Simulation summary

According to harmonic transition-state theory on RPBE//rev-vdW-DF2, *CH3CH + *O → *CH2CH + *OH on Ru(0001) has a log₁₀(k_1/s⁻¹), forward step, per site with θ = 1 for each adsorbed reactant, T = 200 °C of -2.2, a log₁₀(k_1/s⁻¹), forward step, per site with θ = 1 for each adsorbed reactant, T = 300 °C of 0.3, a log₁₀(k_1/s⁻¹), forward step, per site with θ = 1 for each adsorbed reactant, T = 400 °C of 2.1 and a log10 of the reverse rate constant in s⁻¹ at 300 °C, per site at unit coverages of 5.2.

According to harmonic transition-state theory on r2SCAN+rVV10//rev-vdW-DF2, the reaction Mo(Cp)* + O* → Mo* + cyclo[CH(O)CHCHCHCH]* on Mo(110) (remark: the same calculation in rev-vdW-DF2 missed its lab check on barriers; the saddle has no imaginary mode on a rigid slab; the saddle is only one stage's, and another may be higher; a lower path, on which other bonds change too, may exist; the barrier may be far too high, as the path may not begin at the reactant's lowest pose; DFT didn't follow the whole path) has a log₁₀(k_1/s⁻¹), forward step, per site with θ = 1 for each adsorbed reactant, T = 200 °C of -13.7, a log₁₀(k_1/s⁻¹), forward step, per site with θ = 1 for each adsorbed reactant, T = 300 °C of -9.2, a log₁₀(k_1/s⁻¹), forward step, per site with θ = 1 for each adsorbed reactant, T = 400 °C of -6.1 and a log10 of the reverse rate constant in s⁻¹ at 300 °C, per site at unit coverages of 6.4.

At the harmonic transition-state theory on optB88-vdW//rev-vdW-DF2 level, the reaction SiH2I2* → SiHI2* + H* on Co/Si-terminated CoSi(100) (remark: the same calculation in rev-vdW-DF2 missed its lab check on barriers; an adsorbate has partly split; it probably has a faster way to split; an earlier saddle may be higher) shows a log₁₀ of the forward rate constant k_f (s⁻¹) at 200 °C of 7.2, a log₁₀ of the forward rate constant k_f (s⁻¹) at 300 °C of 8.2 and a log₁₀ of the forward rate constant k_f (s⁻¹) at 400 °C of 9.0.

According to harmonic transition-state theory on RPBE//rev-vdW-DF2, the reaction SiN(CH3)2* → N(CH3)2* + Si* on Si-terminated TiSi(210) (axes b < c < a) has a log₁₀ of the forward rate constant k_f (s⁻¹) at 200 °C of 5.6, a log₁₀ of the forward rate constant k_f (s⁻¹) at 300 °C of 7.0, a log₁₀ of the forward rate constant k_f (s⁻¹) at 400 °C of 8.0 and a log10 of the reverse rate constant in s⁻¹ at 300 °C, per site at unit coverages of 9.1.

At the harmonic transition-state theory on r2SCAN+rVV10//rev-vdW-DF2 level, dissociation of adsorbed SiH2OC(CH3)(CHC(CH3)(O)) into adsorbed SiHOC(CH3)(CHC(CH3)(O)) and an adsorbed H atom on the (211) surface of Ir (remark: the same calculation in rev-vdW-DF2 missed its lab check on barriers; a pose with a barely broken bond is lower; the saddle is mainly another motion than the bond's breaking) shows a log₁₀ of the forward rate constant k_f (s⁻¹) at 200 °C of 10.4, a log₁₀ of the forward rate constant k_f (s⁻¹) at 300 °C of 10.8 and a log₁₀ of the forward rate constant k_f (s⁻¹) at 400 °C of 11.0.

According to harmonic transition-state theory on rev-vdW-DF2, the dissociation step *CHCHCCHCHCHC → *CCHCHCHC + *C2H2 on the (111) facet of Rh (remark: this method missed its lab check on barriers) has a log₁₀ of the forward rate constant k_f (s⁻¹) at 200 °C of 2.4, a log₁₀ of the forward rate constant k_f (s⁻¹) at 300 °C of 4.4, a log₁₀ of the forward rate constant k_f (s⁻¹) at 400 °C of 5.9 and a log10 of the reverse rate constant in s⁻¹ at 300 °C, per site at unit coverages of 3.0.

According to harmonic transition-state theory on r2SCAN+rVV10//rev-vdW-DF2, the dissociation step MoO2(NH2)Br(ad) → MoO2Br(ad) + NH2(ad) on β-Mo2N(001) with mixed Mo/N termination (remark: the same calculation in rev-vdW-DF2 missed its lab check on barriers) has a log₁₀ of the forward rate constant k_f (s⁻¹) at 200 °C of 3.4, a log₁₀ of the forward rate constant k_f (s⁻¹) at 300 °C of 5.1, a log₁₀ of the forward rate constant k_f (s⁻¹) at 400 °C of 6.4 and a log10 of the reverse rate constant in s⁻¹ at 300 °C, per site at unit coverages of 12.1.

According to harmonic transition-state theory on rev-vdW-DF2, loss of one Cl atom from adsorbed SiClCH3 to the surface, forming SiCH3* and Cl*, on Si-terminated TiSi2 (C54) (111) (remark: this method missed its lab check on barriers) has a log₁₀ of the forward rate constant k_f (s⁻¹) at 200 °C of 8.2, a log₁₀ of the forward rate constant k_f (s⁻¹) at 300 °C of 9.0, a log₁₀ of the forward rate constant k_f (s⁻¹) at 400 °C of 9.6 and a log10 of the reverse rate constant in s⁻¹ at 300 °C, per site at unit coverages of 9.7.

At the harmonic transition-state theory on RPBE//rev-vdW-DF2 level, the surface step Al(CH3)2Cl2* + Rh(CO)2* → Rh(CH3)(CO)2* + Al(CH3)Cl2* on the Al/Rh-terminated (110) face of RhAl (remark: the saddle is only one stage's, and another may be higher; DFT didn't follow the whole path; the saddle is mainly another motion than the bond's breaking) shows a log₁₀(k_1/s⁻¹), forward step, per site with θ = 1 for each adsorbed reactant, T = 200 °C of 0.8, a log₁₀(k_1/s⁻¹), forward step, per site with θ = 1 for each adsorbed reactant, T = 300 °C of 2.5, a log₁₀(k_1/s⁻¹), forward step, per site with θ = 1 for each adsorbed reactant, T = 400 °C of 3.8 and a log10 of the reverse rate constant in s⁻¹ at 300 °C, per site at unit coverages of 3.2.